compound, system, functional, remark, onset of the O K-edge absorption (where the cross-section reaches 0.25 Mb) [eV], centroid of the O K-edge absorption (over 528 to 548 eV) [eV], peak energy of the O K-edge absorption (1st of 3 peaks) [eV], peak energy of the O K-edge absorption (2nd of 3 peaks) [eV], peak energy of the O K-edge absorption (3rd of 3 peaks) [eV]
a-InGaZnO4 at a low density of 5.24 g/cm³, "O atom (neighbours Ga at 1.83 Å (which has 4 O), In at 2.08 Å (5 O), Zn at 2.18 Å (4 O), In at 2.36 Å (6 O)), defect-free quenched configuration #3, spectral broadening 1 eV, measured ZnO peak used as the energy calibration standard", LAK with a full core hole on r2SCAN geometries, such values missed their lab check; a learned potential made the glass, 531.78, 538.54, 533.9, 536.2, 538.5